Compound; Space group; System; Functional; Remark; Result
CaCuAs; P63/mmc; Ge substituting for As, 1 in 8; mBEEF; doubtful: it includes the strain energy of another functional's geometry; substitutional energy 1.10 eV
Pd₂TeSe₆; P-31m; (0001) face, 19.4-Å-thick slab; MVS; -; work function Φ 5.42 eV
NbLa₂MgO₆; R-3; (11-20) face, 8.6-Å-thick slab; r²SCAN+rVV10; -; work function Φ 3.38 eV
SnZr₄C₂Se; P-6m2; neutral Se on the C site, calculated in a cell of 32 atoms; BEEF-vdW; doubtful; average DOS within approximately ±0.4 eV of the Fermi level 0.340 states/eV per atom
La3Cu; Imm2; -; DFT-PBEsol; -; average DOS within approximately ±0.4 eV of the Fermi level 1.192 states/eV per atom
Pb₂Ru; P4₂/mnm; -; WC; -; average DOS within approximately ±0.4 eV of the Fermi level 0.560 states/eV per atom
spinel In₂MgSe₄; -; neutral In on the Mg site, 28-atom cell, μ_i = μ_i(pure element); DFT-HSE06; doubtful: it includes the strain energy of another functional's geometry; defect formation energy 2.12 eV
SnSeTe; P21/m; -; r²SCAN+rVV10; -; mean atomic volume 29.5 Å³ per atom
Al₂CaS₂Se₂; Cccm; neutral Al vacancy, calculated in a cell of 56 atoms; DFT-PBEsol; doubtful; calculated width of the largest electronic gap close to E_F 1.410 eV
AlGa₇P₇As; Cm; Ge replacing P (site 1 of 7), 1 out of 14; DFT-HSE06; doubtful: it includes the strain energy of another functional's geometry; substitutional energy 1.89 eV
Pd5Ag7; C2/m; (100) surface, 19.3 Å film; DFT-PBEsol; -; work function Φ 4.97 eV
wurtzite GaAs; P63mc; Li substituting for Ga, 1 in 18; DFT-HSE06; doubtful: it includes the strain energy of another functional's geometry; substitutional energy 1.85 eV
Cu₂GeSe₂Te; Imm2; (100) face, 4.0-Å-thick slab; DFT-PBEsol; -; calculated min. direct gap 0.361 eV
Sr4O3F2; C2/m; (010) surface, 7.2 Å film; optPBE-vdW; -; VBM depth below vacuum 3.75 eV
LiFePO4; Cmcm; Ga substituting for Fe, 1 in 4; DFT-r2SCAN; doubtful: the reference from which the result counts may be unsound; substitutional energy 1.11 eV
Au₄RuSc₅; P4/mmm; (110) face, 9.3-Å-thick slab; DFT-r2SCAN; -; surface energy σ 1.35 J m⁻²